When rhombohedral Mn2Fe3W(PO4)6 in R3 is calculated with r2SCAN+U, the computed least direct gap is 1.91 eV and the computed band gap with spin-orbit coupling is 1.82 eV.
When cubic Fe7Ir in Im-3m (double counting: fixed, kelvin: 600) is calculated with r2SCAN+DMFT at 600 K with a fixed double counting, the magnetic ions' share of the states at the poorer edge of the gap by DMFT, taken as 0 if there is no gap or a wide band sets it is 0.00 %.